First-principles data

crystal & symmetry & case & theory & remark & surface energy [J/m^2] \\
\hline
LuAuSn & F-43m & (100) surface & r²SCAN+rVV10 & - & 1.5 \\
Cd$_{3}$I$_{2}$(01$\bar{1}$2) surface & P$\bar{3}$m1, no. 164 & - & r²SCAN+rVV10 & perhaps lowered by a distortion & 0.0 \\
PbInPtLi(111) surface & F$\bar{4}$3m, no. 216 & - & r²SCAN+rVV10 & - & 0.5 \\
La2Ir3Al & R-3m & (01-12) surface, another cut & PBE & - & 1.2 \\
Cr3Si-type triniobium aluminide(100) surface & - & - & PBE & - & 2.1 \\
ThRu2Si2 & I4/mmm & (001) surface, another cut & r²SCAN & - & 1.8 \\
CuPt(100) surface & Pm$\bar{3}$m, no. 221 & - & r²SCAN & - & 2.1 \\
Cd$_{2}$HgBr$_{4}$Cl$_{2}$(0001) surface & R$\bar{3}$m, no. 166 & - & r²SCAN+rVV10 & - & 0.1 \\
GaCu$_{2}$Ba(10$\bar{1}$7) surface & R$\bar{3}$m, no. 166 & - & r²SCAN & - & 0.9 \\
HgSc4Si4 & Pmmn, No. 59 & (001)-oriented surface & r²SCAN & - & 0.6 \\
HgLu$_{2}$S$_{4}$(100) surface & Fd$\bar{3}$m, no. 227 & same facet, different termination & r²SCAN+rVV10 & may be polar & 0.8 \\
ThNH(100) surface & Pnma, no. 62 & - & r²SCAN+rVV10 & - & 1.4 \\
MoMgO$_{3}$(100) surface & C2/m, no. 12 & - & r²SCAN & - & 1.2 \\
YOI & P4/nmm & (001) surface & r²SCAN+D4 & - & 0.1 \\
PdAcP(112) surface & I4$_{1}$md, no. 109 & - & r²SCAN & - & 1.0 \\
Rb2BaTe2 & P-3m1 & (01-11) surface & r²SCAN+rVV10 & - & 0.2 \\